With DFT (LDA), we obtain for a (11-20)-oriented surface of hexagonal HfWN2 in P-6m2 (slab thickness = 8.7 Å) a calculated energy band gap of 0.0 eV.
With DFT-PBEsol, we obtain for the neutral N self-interstitial (N_i) in cubic In4CN3 in Pm-3m (32 atoms per supercell) a greatest distance moved by any host atom of 0.559 Å.